Computed values

formula & space group & case & method & remark & result \\
\hline
monoclinic ZrTi$_2$Nb$_6$ & #12 & - & PBEsol & - & density of states within about 0.2 eV of the Fermi level 1.634 states/eV per atom \\
orthorhombic Ba$_3$CaMg (001) & #63 & 9.3 Å film & r2SCAN+SOC & - & density of states within about 0.2 eV of the Fermi level 1.537 states/eV per atom \\
monoclinic V$_6$Mo$_2$Mn (001) & #12 & 6.3 Å film & LDA & - & density of states within about 0.2 eV of the Fermi level 1.203 states/eV per atom \\
tetragonal YAgCu (110) & #107 & 7.5 Å film & r2SCAN & - & density of states within about 0.2 eV of the Fermi level 0.688 states/eV per atom \\
Mg2YGa4 & C2/c & (001) surface, 8.6 Å film & r2SCAN & - & density of states within about 0.2 eV of the Fermi level 0.488 states/eV per atom \\
ZrPd2Au & I4/mmm & (100) surface, 6.0 Å film & r2SCAN & - & density of states within about 0.2 eV of the Fermi level 0.859 states/eV per atom \\
tetragonal NbNi$_2$ & #139 & - & HSEsol & - & density of states within about 0.2 eV of the Fermi level 0.349 states/eV per atom; mean Fermi velocity 5.411 10⁵ m/s \\
WMo2Ru3 & P-6m2 & (11-20) surface, 5.5 Å film & PBEsol & - & density of states within about 0.2 eV of the Fermi level 1.102 states/eV per atom \\
InSbTe3 & P2/m & sheet, 1 layer & LDA & doubtful: the k-mesh, or the interpolation on it, may be too coarse & density of states within about 0.2 eV of the Fermi level 0.490 states/eV per atom \\
Ta2WTiC4 & I-4m2 & - & r2SCAN+SOC & - & density of states within about 0.2 eV of the Fermi level 0.340 states/eV per atom \\
TiRu2Pt2Al3 & P4mm & (110) surface, 10.9 Å film & SOGGA & - & density of states within about 0.2 eV of the Fermi level 0.461 states/eV per atom \\
trigonal Zr$_4$CN$_3$ (10$\bar{1}$0) & #164 & 13.8 Å film & r2SCAN & - & density of states within about 0.2 eV of the Fermi level 0.297 states/eV per atom \\
monoclinic Zr$_2$VS$_4$Te$_2$ & #8 & freestanding sheet, 2 layers & r2SCAN+D3(BJ) & - & density of states within about 0.2 eV of the Fermi level 0.339 states/eV per atom; spin polarisation near the Fermi level 64.92 %; largest spin moment on one atom 1.520 μB \\
tetragonal HfNiGe$_2$ (100) & #129 & 7.6 Å film & HISS+SOC & - & density of states within about 0.2 eV of the Fermi level 0.393 states/eV per atom \\
cubic Ni$_2$B (dinickel boride) & #225 & (311)-oriented surface, 8.7 Å film & LDA & - & density of states within about 0.2 eV of the Fermi level 0.402 states/eV per atom \\
rhombohedral MgScS$_2$ (11$\bar{2}$0) & #166 & 9.0 Å film & WC & - & density of states within about 0.2 eV of the Fermi level 0.555 states/eV per atom \\
GdP (gadolinium monophosphide) & - & (001)-oriented film, about 8 Å thick, with Zr for the outermost Gd & PBEsol & - & density of states within about 0.2 eV of the Fermi level 0.424 states/eV per atom; spin polarisation near the Fermi level -7.35 %; largest spin moment on one atom 6.779 μB \\
orthorhombic GeSiCSn (100) & #25 & 9.0 Å film & HSE06 & - & density of states within about 0.2 eV of the Fermi level 0.099 states/eV per atom \\
tetragonal ZrCo$_2$Ni$_4$ (101) & #139 & 11.0 Å film & r2SCAN & - & density of states within about 0.2 eV of the Fermi level 0.902 states/eV per atom; spin polarisation near the Fermi level -54.47 %; largest spin moment on one atom 1.949 μB \\
Mg3Hf2 & R-3m & (11-20) surface, 11.1 Å film & r2SCAN+SOC & - & density of states within about 0.2 eV of the Fermi level 0.644 states/eV per atom \\
TaVB3 & Cmcm & (001) surface, 7.6 Å film & HSE06 & - & density of states within about 0.2 eV of the Fermi level 0.192 states/eV per atom \\
orthorhombic La$_4$RuIr & #65 & - & LDA & - & density of states within about 0.2 eV of the Fermi level 0.680 states/eV per atom \\
cubic BaCaAu$_2$ & #225 & - & HSE06 & - & density of states within about 0.2 eV of the Fermi level 0.522 states/eV per atom; mean Fermi velocity 6.801 10⁵ m/s \\
TiAl2 & P63/mmc & (10-10) surface, 4.4 Å film & HSEsol & - & density of states within about 0.2 eV of the Fermi level 0.575 states/eV per atom \\
tetragonal Hf$_4$TaN$_4$ (001) & #87 & 9.1 Å film & WC & - & density of states within about 0.2 eV of the Fermi level 0.324 states/eV per atom \\
cubic Cu$_2$P & #225 & - & BLYP & - & density of states within about 0.2 eV of the Fermi level 0.395 states/eV per atom; mean Fermi velocity 7.685 10⁵ m/s \\
rhombohedral Hf$_2$ZnN (11$\bar{2}$0) & #166 & 9.6 Å film & r2SCAN+SOC & - & density of states within about 0.2 eV of the Fermi level 0.458 states/eV per atom \\
Sc$_4$InAl & - & (11$\bar{2}$0)-oriented film, about 7 Å thick & r2SCAN & - & density of states within about 0.2 eV of the Fermi level 1.191 states/eV per atom \\
hexagonal CrRh$_2$ (10$\bar{1}$0) & #194 & 9.2 Å film & GAM & doubtful & density of states within about 0.2 eV of the Fermi level 1.143 states/eV per atom; spin polarisation near the Fermi level 0.57 %; largest spin moment on one atom 2.888 μB \\
cubic CaInF$_6$ (001) & #225 & 12.9 Å film & LDA & - & density of states within about 0.2 eV of the Fermi level 1.869 states/eV per atom \\
tetragonal Pd$_3$CuIn$_2$ (110) & #123 & 9.2 Å film & r2SCAN & - & density of states within about 0.2 eV of the Fermi level 0.424 states/eV per atom \\
hexagonal Pd$_3$Cu (0001) & #194 & 4.4 Å film & LDA & doubtful & density of states within about 0.2 eV of the Fermi level 1.448 states/eV per atom \\